{"formula": "Rh2 Ti1 Zn1", "sg": "Fm-3m, no. 225", "xc": "r²SCAN", "magnetic moment [Bohr magnetons per atom]": 0.0}
{"formula": "Al2 Ba3 Ge3", "sg": "P-62m, no. 189", "xc": "r²SCAN", "magnetic moment [Bohr magnetons per atom]": 0.0}
{"formula": "Eu1 In2", "sg": "P6/mmm, no. 191", "xc": "GGA-PBE", "magnetic moment [Bohr magnetons per atom]": 2.4}
{"formula": "Cu1 H2 Mn1 Ni6", "sg": "Fm-3m, no. 225", "xc": "r²SCAN", "magnetic moment [Bohr magnetons per atom]": 0.6}